Computed values

Sr2PbGe2 [Cmmm], (100) surface, 6.0 Å film; DFT (r2SCAN); N(E) within ~0.2 eV of EF: 0.812 states/eV per atom
Pd4Al [P213]; hybrid DFT (HSE06); computed Eg: 0.0 eV